Calculated properties

AlGaN (87.5% Al)/AlN heterojunction, strained to GaN (0001) / HSE06 + spin-orbit coupling / CBO (second layer relative to the first layer): 0.254 eV / calculated energy gap of the first layer: 4.80 eV / calculated energy gap of the second layer: 5.08 eV
Si0.09375Ge0.90625/Si0.5625Ge0.4375 on Si0.25Ge0.75(001) / HSE06 + spin-orbit coupling / CBO (second layer relative to the first layer): -0.361 eV / VBO (first layer relative to the second layer): 0.353 eV / calculated energy gap of the first layer: 0.806 eV / calculated energy gap of the second layer: 0.798 eV
ZnTe/MgS heterojunction, strained to Zn0.5625Cd0.4375Se (001) / HSE06 + spin-orbit coupling / CBO (second layer relative to the first layer): -0.245 eV / VBO (first layer relative to the second layer): 2.53 eV / calculated energy gap of the first layer: 2.02 eV / calculated energy gap of the second layer: 4.31 eV
GaAs0.125Sb0.875/In0.5Al0.5As on AlAs0.55Sb0.45(001) / HSE06 + spin-orbit coupling / CBO (second layer relative to the first layer): -0.276 eV / VBO (first layer relative to the second layer): 1.04 eV / calculated energy gap of the first layer: 0.656 eV / calculated energy gap of the second layer: 1.42 eV
Al0.0625Ga0.9375As0.5Sb0.5/InAlAs (75% In) heterojunction, strained to InP (001) / HSE06 + spin-orbit coupling / CBO (second layer relative to the first layer): -0.364 eV / VBO (first layer relative to the second layer): 0.418 eV / calculated energy gap of the first layer: 0.824 eV / calculated energy gap of the second layer: 0.878 eV
InAlAs (75% In)/In0.1875Al0.0625Ga0.75Sb heterojunction, strained to In0.75Al0.25As (110) / HSE06 + spin-orbit coupling / CBO (second layer relative to the first layer): 0.526 eV / VBO (first layer relative to the second layer): -0.911 eV / calculated energy gap of the first layer: 0.848 eV / calculated energy gap of the second layer: 0.462 eV
SiGe (62.5% Ge)/SiGe (50% Ge) heterojunction, strained to Si0.875Ge0.125 (001) / HSE06 + spin-orbit coupling / CBO (second layer relative to the first layer): -0.0465 eV / VBO (first layer relative to the second layer): 0.135 eV / calculated energy gap of the first layer: 0.754 eV / calculated energy gap of the second layer: 0.842 eV
InAs/InGaAs (62.5% In) heterojunction, strained to In0.75Al0.25As (001) / HSE06 + spin-orbit coupling / CBO (second layer relative to the first layer): 0.0690 eV / VBO (first layer relative to the second layer): 0.0365 eV / calculated energy gap of the first layer: 0.316 eV / calculated energy gap of the second layer: 0.421 eV
In0.4375Ga0.5625As0.9375Sb0.0625/Al0.625Ga0.375As0.5Sb0.5 on InP(001) / HSE06 + spin-orbit coupling / CBO (second layer relative to the first layer): 1.03 eV / VBO (first layer relative to the second layer): -0.00876 eV / calculated energy gap of the first layer: 0.539 eV / calculated energy gap of the second layer: 1.56 eV
In0.375Ga0.625P0.125Sb0.875/InAs0.25P0.5625Sb0.1875 on GaSb(001) / HSE06 + spin-orbit coupling / CBO (second layer relative to the first layer): -0.434 eV / VBO (first layer relative to the second layer): 0.561 eV / calculated energy gap of the first layer: 0.394 eV / calculated energy gap of the second layer: 0.521 eV
In0.375Ga0.625As/In0.5Al0.5P on In0.5Al0.5P(001) / HSE06 + spin-orbit coupling / CBO (second layer relative to the first layer): 0.484 eV / VBO (first layer relative to the second layer): 0.896 eV / calculated energy gap of the first layer: 0.811 eV / calculated energy gap of the second layer: 2.19 eV
In0.375Ga0.625As0.4375Sb0.5625/AlAs0.125Sb0.875 on InAs(001) / HSE06 + spin-orbit coupling / CBO (second layer relative to the first layer): 0.889 eV / VBO (first layer relative to the second layer): 0.285 eV / calculated energy gap of the first layer: 0.323 eV / calculated energy gap of the second layer: 1.50 eV
In0.25Al0.75As0.625Sb0.375/InP on InP(001) / HSE06 + spin-orbit coupling / CBO (second layer relative to the first layer): -0.686 eV / VBO (first layer relative to the second layer): 0.574 eV / calculated energy gap of the first layer: 1.50 eV / calculated energy gap of the second layer: 1.38 eV
InAs/Al0.5Ga0.5As0.125Sb0.875 heterojunction, strained to InP (001) / HSE06 + spin-orbit coupling / CBO (second layer relative to the first layer): 1.12 eV / VBO (first layer relative to the second layer): -0.424 eV / calculated energy gap of the first layer: 0.319 eV / calculated energy gap of the second layer: 1.02 eV
ZnCdSe (25% Zn)/MgSeTe (25% Te) heterojunction, strained to Zn0.125Cd0.875Se (001) / HSE06 + spin-orbit coupling / CBO (second layer relative to the first layer): 1.14 eV / VBO (first layer relative to the second layer): 0.303 eV / calculated energy gap of the first layer: 1.49 eV / calculated energy gap of the second layer: 2.94 eV
GaAsSb (56.25% Sb)/InAlAs (25% In) heterojunction, strained to In0.25Ga0.75As (001) / HSE06 + spin-orbit coupling / CBO (second layer relative to the first layer): 0.159 eV / VBO (first layer relative to the second layer): 1.01 eV / calculated energy gap of the first layer: 0.766 eV / calculated energy gap of the second layer: 1.93 eV
GaAsSb (25% Sb)/In0.4375Al0.4375Ga0.125As heterojunction, strained to In0.375Al0.625As (001) / HSE06 + spin-orbit coupling / CBO (second layer relative to the first layer): 0.124 eV / VBO (first layer relative to the second layer): 0.503 eV / calculated energy gap of the first layer: 0.742 eV / calculated energy gap of the second layer: 1.37 eV
SiSn (12.5% Sn)/Si heterojunction, strained to Si0.375Ge0.625 (001) / HSE06 + spin-orbit coupling / CBO (second layer relative to the first layer): -0.283 eV / VBO (first layer relative to the second layer): 0.164 eV / calculated energy gap of the first layer: 0.830 eV / calculated energy gap of the second layer: 0.711 eV
BaSnO3/PbZr0.25Sn0.75O3 heterojunction, strained to BaSnO3 (001) / a dielectric-dependent hybrid + spin-orbit coupling (remark: this method failed a lab check: barrier for electrons) / CBO (second layer relative to the first layer): 1.39 eV
ZnCdSe (56.25% Zn)/Zn0.6875Cd0.1875Mg0.125Se heterojunction, strained to Zn0.625Cd0.375Se (001) / HSE06 + spin-orbit coupling / CBO (second layer relative to the first layer): 0.243 eV / VBO (first layer relative to the second layer): 0.0966 eV / calculated energy gap of the first layer: 1.80 eV / calculated energy gap of the second layer: 2.14 eV
AlGaN (18.75% Al)/AlGaN (75% Al) heterojunction, strained to Al0.75Ga0.25N (0001) / HSE06 + spin-orbit coupling / CBO (second layer relative to the first layer): 0.729 eV / calculated energy gap of the first layer: 3.68 eV / calculated energy gap of the second layer: 4.92 eV
InGaAs (81.25% In)/Al0.1875Ga0.8125As0.125Sb0.875 heterojunction, strained to InAs (001) / HSE06 + spin-orbit coupling / CBO (second layer relative to the first layer): 0.878 eV / VBO (first layer relative to the second layer): -0.403 eV / calculated energy gap of the first layer: 0.262 eV / calculated energy gap of the second layer: 0.737 eV
AlGaN (25% Al)/InGaN (18.75% In) heterojunction, strained to ZnO (10−10) / HSE06 + spin-orbit coupling / CBO (second layer relative to the first layer): -0.678 eV / calculated energy gap of the first layer: 3.43 eV / calculated energy gap of the second layer: 2.44 eV
Si0.25Ge0.71875Sn0.03125/Si heterojunction, strained to Si (110) / HSE06 + spin-orbit coupling / CBO (second layer relative to the first layer): -0.0136 eV / VBO (first layer relative to the second layer): 0.906 eV / calculated energy gap of the first layer: 0.230 eV / calculated energy gap of the second layer: 1.12 eV
SiGe (96.875% Ge)/Si heterojunction, strained to Ge (001) / HSE06 + spin-orbit coupling / CBO (second layer relative to the first layer): -0.767 eV / VBO (first layer relative to the second layer): 0.503 eV / calculated energy gap of the first layer: 0.733 eV / calculated energy gap of the second layer: 0.469 eV
In0.75Ga0.25As/In0.1875Al0.8125As0.75Sb0.25 on AlAs0.25Sb0.75(001) / HSE06 + spin-orbit coupling / CBO (second layer relative to the first layer): 1.04 eV / VBO (first layer relative to the second layer): 0.0517 eV / calculated energy gap of the first layer: 0.319 eV / calculated energy gap of the second layer: 1.41 eV
GaAs/ZnSTe (56.25% Te) heterojunction, strained to GaAs (110) / HSE06 + spin-orbit coupling (remark: this method failed a lab check: barrier for electrons) / CBO (second layer relative to the first layer): 0.418 eV
In0.0625Ga0.9375As0.5Sb0.5/AlAs heterojunction, strained to In0.125Al0.875As (001) / HSE06 + spin-orbit coupling / CBO (second layer relative to the first layer): -0.0267 eV / VBO (first layer relative to the second layer): 1.17 eV / calculated energy gap of the first layer: 0.770 eV / calculated energy gap of the second layer: 1.91 eV
GaAs0.6875Sb0.3125/Al0.1875Ga0.8125As0.9375Sb0.0625 on AlAs0.875Sb0.125(001) / HSE06 + spin-orbit coupling / CBO (second layer relative to the first layer): 0.0263 eV / VBO (first layer relative to the second layer): 0.387 eV / calculated energy gap of the first layer: 0.862 eV / calculated energy gap of the second layer: 1.28 eV
AlAsSb (75% Sb)/In0.3125Al0.6875As0.375Sb0.625 heterojunction, strained to InP (001) / HSE06 + spin-orbit coupling / CBO (second layer relative to the first layer): 0.108 eV / VBO (first layer relative to the second layer): -0.197 eV / calculated energy gap of the first layer: 1.26 eV / calculated energy gap of the second layer: 1.17 eV
In0.75Ga0.25As/In0.5625Ga0.4375As on InP(001) / HSE06 + spin-orbit coupling / CBO (second layer relative to the first layer): 0.0977 eV / VBO (first layer relative to the second layer): 0.0549 eV / calculated energy gap of the first layer: 0.448 eV / calculated energy gap of the second layer: 0.601 eV
Hg0.6875Cd0.3125Te/Zn0.375Cd0.4375Mg0.1875Te on CdTe(001) / HSE06 + spin-orbit coupling / CBO (second layer relative to the first layer): 1.08 eV / VBO (first layer relative to the second layer): 0.382 eV / calculated energy gap of the first layer: 0.105 eV / calculated energy gap of the second layer: 1.57 eV